Computed values

Formula, Symmetry, Case, Functional, Result
cubic Ni2TiIn, "Fm-3m, #225", -, r2SCAN, computed energy band gap 0.00 eV
zincblende CdS, "F-43m, #216", "temperature: 300, mass of: Cd, mass: 300.0", "Boltzmann equation in the hybrid HSE06, with Cd's mass set to 300", "proportion of lattice thermal conductivity due to interband phonon tunnelling at 300 K (Boltzmann transport, HSE06, modified mass for one element) 1.00 %; HSE06-BTE ratio of four-phonon to total scattering for heat-conducting modes at T = 300 K, with the mass of one atomic species altered 23.0 %; phonon mean free path at 50% cumulative lattice thermal conductivity at 300 K (BTE, HSE06, one element's mass changed) 284.0 nm; a-axis lattice thermal conductivity at 300 K (BTE, HSE06, atomic mass of one element modified) 10.80 W m⁻¹ K⁻¹; BTE-calculated LTC along the b axis at 300 K using the HSE06 hybrid functional with one element assigned a different mass 10.80 W m⁻¹ K⁻¹; HSE06 phonon thermal conductivity in the c direction at 300 K from the Boltzmann transport equation with the mass of one atomic species changed 10.80 W m⁻¹ K⁻¹"
SmFeAl4, Pmma, -, r2SCAN, G 67 GPa; modulus of elasticity in tension 161 GPa
NiTeO3, Pnma, -, r2SCAN+U, G 66 GPa; modulus of elasticity in tension 166 GPa